Computed values

In2Al2As3Sb in R3m, #160
functional: GGA-PBEsol
ΔE_f: -0.22 eV atom⁻¹